Simulation summary

nitrided SiO₂/Si(001), Si atom (bonded to 4 Si at 2.32 to 2.35 Å; 1.9 Å into the Si from the interface) in a stack; HSE06 ΔSCF (remark: atoms' shifts narrowly missed their lab check; one small model of the interface; the frozen core made Si's shifts 12% too large in test molecules); Si 2p binding energy shift relative to the average inside the Si layer: -0.15 eV
elemental silicon, substitutional Te adjacent to interstitial H (Te_Si–Hᵢ), charge +1, atom: Si with 3 Si at 2.34 to 2.35 Å and 1 Te at 2.59 Å, 2.6 Å from the defect; r2SCAN ΔSCF (remark: such values missed their lab check; one k-point can split like atoms by about 0.3 eV; the frozen core may make Si's shifts 10 to 20% too large); EB(Si 2p) − EB(Si 2p, perfect crystal): 0.89 eV; initial-state term of ΔEB(Si 2p) (defective minus perfect crystal): 0.93 eV; final-state relaxation contribution to the Si 2p BE shift from the perfect-lattice value: -0.04 eV